First-principles data

Crystal & Space group & System & Theory & Remark & Result \\
\hline
monoclinic HfO2 & P21/c & W on Hf's site, charge -1, spin 3/2, about C1 symmetry, nucleus: O with 3 Hf at 2.12 to 2.26 Å and 1 W at 2.22 Å, 2.22 Å from the atom with the most spin & HSE06 hybrid DFT & - & isotropic hyperfine parameter a for ¹⁷O -2.93 MHz; anisotropic ¹⁷O hyperfine coupling constant b (A∥ = a + 2b) 1.52 MHz; ¹⁷O quadrupole coupling constant -0.96 MHz; asymmetry of the EFG tensor 0.63; net unpaired spin inside the atomic Voronoi polyhedron 0.077 electrons; integrated s spin density inside the atomic PAW sphere 0.001 electrons \\
quartz (SiO$_{2}$) & P3$_{2}$21 & iron-for-silicon substitution, charge -1, spin 5/2, about C2 symmetry, nucleus: O with 1 Si at 1.58 Å and 1 Fe at 1.83 Å, 1.83 Å from the atom with the most spin, mean of 2 alike & r2SCAN on HSE06 geometries & in a test radical the isotropic part was over 25% off the all-electron value & isotropic hyperfine parameter a for ¹⁷O -17.2 MHz; anisotropic ¹⁷O hyperfine coupling constant b (A∥ = a + 2b) -1.86 MHz \\